First-principles data

At the r2SCAN+rVV10 with HSE06 band edges level, the hexagonal Nb2AlC (0001)/orthorhombic SrTa2O6 (100) contact (remark: this method failed a lab check: a barrier's change between two metals on one substrate) shows an n-type barrier height of 0.608 eV and a p-type barrier height of 4.20 eV.
At the r2SCAN+rVV10 with HSE06 band edges level, P6/mmm ZrB2(0001) on I41/amd BaCu2O2(112) (remark: this method failed a lab check: a barrier's change between two metals on one substrate) shows an n-type barrier height of 0.485 eV and a p-type barrier height of 2.10 eV.
At the r2SCAN+rVV10 level, an orthorhombic GeSe (100)/tetragonal SnO2 (101) junction, fit 2 shows a separation work of 0.784 J/m^2, a shortest interatomic distance across the interface of 1.91 Å and an interface dipole barrier of -0.888 eV.
According to r2SCAN+rVV10, an orthorhombic TiSi (110)/rhombohedral CaPdF6 (01-12) junction (remark: this method failed a lab check: work of separation) has a separation work of 3.85 J/m^2.
According to r2SCAN+rVV10, a tetragonal TiAlN2 (110) [rock salt (100)]/hexagonal Ru (10-10) junction has a separation work of 2.86 J/m^2, a shortest interatomic distance across the interface of 2.31 Å and a junction contact potential of -2.37 eV.
At the r2SCAN+rVV10 with HSE06 band edges level, I41/amd Sn(100) on I4/mmm Sr4As2O(110) (remark: this method failed a lab check: a barrier's change between two metals on one substrate) shows an n-type barrier height of 0.732 eV and a p-type barrier height of 1.02 eV.
According to r2SCAN+rVV10, a cubic Ni (100)/tetragonal Zr3GeO8 (001) junction (remark: this method failed a lab check: work of separation) has a separation work of 1.95 J/m^2.
According to r2SCAN+rVV10, a cubic LaPd3 (111)/orthorhombic SrCaGe (100) junction has a shortest interatomic distance across the interface of 2.50 Å and an interface dipole barrier of 1.51 eV.
At the r2SCAN+rVV10 level, Pm-3m CsPbBr3(100) on Pnma SrZrO3(010) shows a separation work of 1.06 J/m^2, a shortest interatomic distance across the interface of 2.47 Å and an interface dipole barrier of 1.18 eV.
At the r2SCAN level, Ag2GeO3 [P212121] shows a cell volume per atom of 14.3 Å^3/atom.
At the r2SCAN+rVV10 level, the monolayer GaSe/Ti (10-10) interface (remark: the sheet didn't stay whole) shows a work per unit area to rigidly separate the interface of 5.76 J/m^2, an interlayer distance of 1.23 Å, a contact work function of 3.90 eV and a vacuum-level shift ΔE_vac upon sheet adsorption of 1.35 eV.
At the r2SCAN+rVV10 level, an Ag (001)/Li2O (111) (antifluorite structure) stack shows an interfacial distance of 2.31 Å.
At the r2SCAN+rVV10 level, a tetragonal Ca4As2O (001)/cubic BaSnO3 (100) junction shows a separation work of 1.90 J/m^2, a shortest interatomic distance across the interface of 2.33 Å and an interface dipole barrier of 0.334 eV.
At the r2SCAN+rVV10 with HSE06 band edges level, the tetragonal TaAs (101)/tetragonal La2O2Te (103) contact, fit 2 (remark: this method failed a lab check: a barrier's change between two metals on one substrate) shows an n-type barrier height of 1.18 eV and a p-type barrier height of 1.44 eV.
At the r2SCAN level, Ca6TiO8 [No. 225] shows a net spin moment of 0.00 μB per atom.
At the r2SCAN+rVV10 level, a tetragonal Ba2OTe (001)/cubic CdSe (110) junction shows a separation work of 0.356 J/m^2, a shortest interatomic distance across the interface of 2.89 Å and an interface dipole barrier of -1.53 eV.